DFT results

When the band of the bend of SiH bonded to Ge and two Si (2 modes per cell) at the reacting site after the step H* + H* → H2(g) (at two bonded surface atoms (Ge-H and Ge-H)) on H/Si(110) (cell covering 1.3 square nanometres) is calculated with rev-vdW-DF2 (remark: not checked against measurements; the product may have lower forms), the infrared intensity per cell for polarization perpendicular to the surface is 1.1 km/mol.
We ran PBEsol on the band of the bend of OH bonded to Si (mixed with the motion of the slab's own bonds; 10 modes per cell) on α-quartz SiO2(10-10) with 7.6 vicinal silanols per nm² (cell covering 1.3 square nanometres) (remark: not checked against measurements) and found that its infrared intensity per cell for polarization perpendicular to the surface is 330 km/mol.
We ran PBEsol on the band of the C-C stretch of CH bonded to two C (the higher in wavenumber of 2 such; one mode per cell) at the reacting site after the step O-H* + Hf(MeCp)2Me(OMe) → O-Hf(MeCp)2(OMe)* + CH4 on hydroxyl-covered (0001) face of alpha-Al2O3 with 15.3 bridged OH groups/nm² (cell covering 1.4 square nanometres) (remark: not checked against measurements; the product may have lower forms; rough, from few k-points) and found that its total in-plane IR intensity per cell (both components added) is 3.2 km/mol.
We ran r2SCAN+rVV10 on the band of the antisymmetric C-H stretch of CH3 bonded to N (the highest in wavenumber of 3 such; one mode per cell) at the reacting site after the step N-H* + HfCp(NMe2)3 → N-Hf(C5H5)(NMe2)2* + HNMe2 on β-Si3N4(0001) with surface densities of 6.0 nm⁻² for NH2 and 6.0 nm⁻² for NH (cell covering 1.5 square nanometres) (remark: not checked against measurements; the product may have lower forms) and found that its infrared intensity per cell for polarization perpendicular to the surface is 0.4 km/mol.
When the band of the bend of OH bonded to two Hf (the higher in wavenumber of 2 such; one mode per cell) at the reacting site before the step Mo(CO)6 → Mo(CO)5* + CO on (-111) facet of monoclinic HfO2 hydroxylated to 2.3 terminal and 2.3 bridging OH sites per nm² (cell covering 1.3 square nanometres) is calculated with PBEsol (remark: not checked against measurements), the infrared intensity per cell for polarization perpendicular to the surface is 0.0 km/mol.
When the band of the umbrella of SiH3 bonded to Si (one mode per cell) at the reacting site after the step SiH4(g) → SiH3* + H* (at an atom of a step's edge and the lower terrace's nearest (bare Si and bare C); with very narrow terraces) on otherwise H-covered 4H-SiC(000-1) with bilayer steps (2.6 nm² cell) is calculated with r2SCAN+rVV10 (remark: not checked against measurements; the product may have lower forms), the infrared intensity per cell for polarization perpendicular to the surface is 51 km/mol.